DFT results

According to r2SCAN + SOC, TiFeNiPt [Pmmm, orthorhombic] has a magnetocrystalline anisotropy K of 0.99 MJ/m³, an E<sub>MAE</sub> of 0.32 meV per magnetic atom and a μ₀H_a of 5.9 T.
According to r2SCAN + SOC, Cr<sub>2</sub>Pt<sub>9</sub>Ga [P4/mmm, tetragonal] has a magnetocrystalline anisotropy K of -0.99 MJ/m³ and an E<sub>MAE</sub> of -0.55 meV per magnetic atom.
At the r2SCAN + SOC level, TiFeAl<sub>5</sub> [P4/mmm, tetragonal] shows a magnetocrystalline anisotropy K of -0.15 MJ/m³ and an E<sub>MAE</sub> of -0.10 meV per magnetic atom.
At the r2SCAN + SOC level, Hf<sub>2</sub>CoNi<sub>6</sub> [C2/m, monoclinic] shows a magnetocrystalline anisotropy K of 0.22 MJ/m³, an E<sub>MAE</sub> of 0.16 meV per magnetic atom, a μ₀H_a of 2.4 T, a magnetic hardness parameter √(K/(μ₀M_s²)) of 2.25 and a theoretical (BH)_max of 11 kJ/m³.
According to r2SCAN + SOC, Ni<sub>12</sub>GaGe<sub>3</sub> [P4/mmm, tetragonal] has a magnetocrystalline anisotropy K of 0.042 MJ/m³ and an E<sub>MAE</sub> of 0.0094 meV per magnetic atom.
According to r2SCAN + SOC, Mn6ZnGe6 [P6/mmm] has a magnetocrystalline anisotropy K of 0.33 MJ/m³, an E<sub>MAE</sub> of 0.064 meV per magnetic atom, a μ₀H_a of 0.90 T, a magnetic hardness parameter √(K/(μ₀M_s²)) of 0.70 and a theoretical (BH)_max of 167 kJ/m³.
According to r2SCAN + SOC, MnNi<sub>2</sub>Cu [I-4m2, tetragonal] has a magnetocrystalline anisotropy K of -1.29 MJ/m³ and an E<sub>MAE</sub> of -0.25 meV per magnetic atom.
According to r2SCAN + SOC, Cr<sub>2</sub>Rh<sub>9</sub>Zn [P4/mmm, tetragonal] has a magnetocrystalline anisotropy K of 0.071 MJ/m³ and an E<sub>MAE</sub> of 0.036 meV per magnetic atom.
According to r2SCAN + SOC, CrPd14Sn [P4/mmm] has a magnetocrystalline anisotropy K of 0.020 MJ/m³ and an E<sub>MAE</sub> of 0.030 meV per magnetic atom.
According to r2SCAN + SOC, SnV<sub>4</sub>S<sub>8</sub> [F-43m, cubic] has a magnetocrystalline anisotropy K of -0.033 MJ/m³ and an E<sub>MAE</sub> of -0.013 meV per magnetic atom.
According to r2SCAN + SOC, NiPd<sub>5</sub>P [P4/mmm, tetragonal] has a magnetocrystalline anisotropy K of 0.059 MJ/m³ and an E<sub>MAE</sub> of 0.038 meV per magnetic atom.
According to r2SCAN + SOC, MnCo<sub>3</sub> [Immm, orthorhombic] has a magnetocrystalline anisotropy K of 0.32 MJ/m³, an E<sub>MAE</sub> of 0.023 meV per magnetic atom, a μ₀H_a of 0.35 T, a magnetic hardness parameter √(K/(μ₀M_s²)) of 0.28 and a theoretical (BH)_max of 547 kJ/m³.
According to r2SCAN + SOC, V<sub>3</sub>MnRu<sub>4</sub> [Pmmm, orthorhombic] has a magnetocrystalline anisotropy K of 0.036 MJ/m³ and an E<sub>MAE</sub> of 0.024 meV per magnetic atom.
According to r2SCAN + SOC, MgMnHfS<sub>4</sub> [Imma, orthorhombic] has a magnetocrystalline anisotropy K of 0.017 MJ/m³ and an E<sub>MAE</sub> of 0.015 meV per magnetic atom.
According to r2SCAN + SOC, Ni<sub>5</sub>Pt<sub>2</sub>Ga<sub>2</sub> [C2/m, monoclinic] has a magnetocrystalline anisotropy K of 0.80 MJ/m³, an E<sub>MAE</sub> of 0.18 meV per magnetic atom, a μ₀H_a of 8.9 T, a magnetic hardness parameter √(K/(μ₀M_s²)) of 4.41 and a theoretical (BH)_max of 10 kJ/m³.
At the r2SCAN + SOC level, V2Co3Rh3 [Pmmm] shows a magnetocrystalline anisotropy K of 0.075 MJ/m³ and an E<sub>MAE</sub> of 0.0094 meV per magnetic atom.
According to r2SCAN + SOC, MnCoSi<sub>2</sub> [P2<sub>1</sub>, monoclinic] has a magnetocrystalline anisotropy K of 0.29 MJ/m³, an E<sub>MAE</sub> of 0.080 meV per magnetic atom, a μ₀H_a of 1.3 T, a magnetic hardness parameter √(K/(μ₀M_s²)) of 1.12 and a theoretical (BH)_max of 58 kJ/m³.
At the r2SCAN + SOC level, BaFeIrP<sub>2</sub> [I-4m2, tetragonal] shows a magnetocrystalline anisotropy K of 5.14 MJ/m³ and an E<sub>MAE</sub> of 3.1 meV per magnetic atom.
According to r2SCAN + SOC, LaVOSe<sub>2</sub> [C2/m, monoclinic] has a magnetocrystalline anisotropy K of 0.038 MJ/m³ and an E<sub>MAE</sub> of 0.023 meV per magnetic atom.
According to r2SCAN + SOC, SrVRuAs2 [I-4m2] has a magnetocrystalline anisotropy K of -0.21 MJ/m³ and an E<sub>MAE</sub> of -0.13 meV per magnetic atom.
According to r2SCAN + SOC, RbGdTe<sub>4</sub> [P4/nbm, tetragonal] has a magnetocrystalline anisotropy K of 0.18 MJ/m³ and an E<sub>MAE</sub> of 0.24 meV per magnetic atom.
According to r2SCAN + SOC, Ti6WFe5 [Immm] has a magnetocrystalline anisotropy K of 0.23 MJ/m³, an E<sub>MAE</sub> of 0.048 meV per magnetic atom, a μ₀H_a of 2.6 T, a magnetic hardness parameter √(K/(μ₀M_s²)) of 2.40 and a theoretical (BH)_max of 10 kJ/m³.
According to r2SCAN + SOC, RhPd8Pt2 [C2/m] has a magnetocrystalline anisotropy K of 2.17 MJ/m³, an E<sub>MAE</sub> of 2.2 meV per magnetic atom, a μ₀H_a of 14 T, a magnetic hardness parameter √(K/(μ₀M_s²)) of 4.09 and a theoretical (BH)_max of 32 kJ/m³.
According to r2SCAN + SOC, Ni<sub>4</sub>Pd<sub>5</sub>Ag [P4/mmm, tetragonal] has a magnetocrystalline anisotropy K of -0.40 MJ/m³ and an E<sub>MAE</sub> of -0.084 meV per magnetic atom.